Calculated properties

Formula  Symmetry  Case  Theory  Remark  Result
monoclinic Ga2In3Y3N8  No. 6  Vac(Ga)^× defect (site 2 of 2), 32-site supercell  r²SCAN  -  total magnetization of the cell 3 μB; maximum spin magnetic moment on a single atom 0.672 μB
orthorhombic NiCo3Pd2Ir2Si4  No. 42  -  r²SCAN  -  density 10.62 g cm⁻³; average distance from each atom to its closest neighbor 2.295 Å; lattice parameter a 7.047 Å; cell length b 7.059 Å; cell length c 11.89 Å; average distance d_avg from Ni to the 8 nearest atoms 2.398 Å
In2Ti6N  -  (111) surface slab, thickness t ≈ 10 Å (ordered-cell indices), Al substitution at the outermost In sites  PBEsol  -  vacuum work function 4.28 eV
trigonal mercury monoxide  No. 154  Ir(Hg) defect, 8.33% Ir-doped  r2SCAN+rVV10  -  total magnetization of the cell 1.042 μB; maximum spin magnetic moment on a single atom 0.604 μB
cubic SnCu4Ag  No. 216  Sb(Sn) defect, on 1 of 4 sublattice sites  PET-OMAD-S (machine-learned potential)  -  substitution energy 0.25 eV
orthorhombic Ni2CoMoSi5(100) surface  No. 44  film thickness 5.7 Å  SevenNet-0 (machine-learned potential)  -  surface energy γ 1.39 J/m^2
ScSe2  P-1  -  LDA  -  harmonic mean of the directional hole effective masses 0.430 mₑ
orthorhombic MoTiGe  No. 62  -  r²SCAN  -  mean atomic volume 15.8 Å^3/atom
orthorhombic Ni3Cs2Te4  No. 69  -  PBEsol  -  calculated minimum vertical band gap 0.449 eV
CsAcS2  R-3m  P substituting for S, 1 in 14  DD-r2SCANH  -  calculated ε(lowest unoccupied) − ε(highest occupied) 2.248 eV; total magnetization of the cell 1 μB; maximum spin magnetic moment on a single atom 0.685 μB
tetragonal YBaSe2F  No. 123  La(Y) defect, on 1 of 8 sublattice sites  DD-RSH-CAM  -  calculated largest Eg near the Fermi energy 2.932 eV; calculated ε(lowest unoccupied) − ε(highest occupied) 2.932 eV
monoclinic MoCaBa2O6(010) surface  No. 12  film thickness 11.7 Å  HSE12s+SOC  -  calculated minimum vertical band gap 3.715 eV
tetragonal Al2Sc2La(100) surface  No. 127  film thickness 17.0 Å  PBEsol  -  vacuum work function 3.91 eV
monoclinic In3ScY2Se6  No. 12  -  HSE06  -  heat of formation -1.43 eV/atom
hexagonal Ni6Pt2LaCaB2  No. 191  La(Pt)^× defect, 36-atom cell, chemical potentials of the pure elements  AM05  doubtful: it includes the strain energy of another functional's geometry  formation energy 0.64 eV
tetragonal TiZr4HfN6  No. 99  C(N) defect (site 6 of 6), on 1 of 24 sublattice sites  PBEsol  -  substitution energy 1.75 eV
rhombohedral PdFeLa2O6(11-20) surface  No. 148  film thickness 5.6 Å  HSE06  not the ground state  ionization potential 6.05 eV
orthorhombic SnInAg2Ba  No. 44  -  PBEsol  -  bulk modulus K 54 GPa
tetragonal Bi2CuPd9  No. 123  Sb(Bi) defect, on 1 of 4 sublattice sites  vdW-DF3-opt2  -  average DOS within approximately ±0.4 eV of the Fermi level 0.685 states/eV per atom
monoclinic Ga5ZnAg6  No. 12  Ga(Ag)^× defect (site 2 of 2), 36-site supercell  LDA  -  average DOS within approximately ±0.4 eV of the Fermi level 0.330 states/eV per atom
monoclinic La6SbAs5  No. 12  -  PBEsol  -  mean atomic volume 29.3 Å^3/atom
MgPt2  I41/amd  Al substituting for Mg, 1 in 8  LDA  doubtful: it includes the strain energy of another functional's geometry  substitution energy -0.64 eV
hexagonal Al2Ag3Au3(10-10) surface  No. 189  film thickness 18.8 Å  PBEsol  -  average distance from each atom to its closest neighbor 2.701 Å; slab thickness between the outermost nuclei 17.25 Å; minimum atomic pair distance r_min 2.572 Å
Ga2Al2P3As  P3m1  (11-20) surface, 5.8 Å film  PBEsol  -  ionization potential 5.61 eV
orthorhombic In3Au4Sb  No. 25  -  LDA  -  calculated band gap Eg 0.00 eV
monoclinic Al8ZrB18  No. 12  dopants on nearby sites  MACE-MPA-0 (machine-learned potential)  -  pair binding energy (negative = bound) -0.183 eV
NbPd6Cu  P4/mmm  -  r²SCAN  -  average DOS within approximately ±0.4 eV of the Fermi level 0.703 states/eV per atom
monoclinic NbTiSi4(100) surface  No. 12  film thickness 20.4 Å  r2SCAN+SOC  -  vacuum work function 4.35 eV
tetragonal AgRuY2C  No. 123  -  HSE06  -  average DOS within approximately ±0.4 eV of the Fermi level 0.374 states/eV per atom
monoclinic VCsS2(100) surface  No. 15  film thickness 10.2 Å  LDA  -  net magnetic moment μ 0.10 μB per atom
orthorhombic CrNb5  No. 65  H(i)^× defect, 24-site supercell, μ_Cr at the Cr-rich limit  PBEsol  -  formation energy -0.47 eV
monoclinic In7P6As  No. 8  -  r²SCAN  -  heat of formation -0.38 eV/atom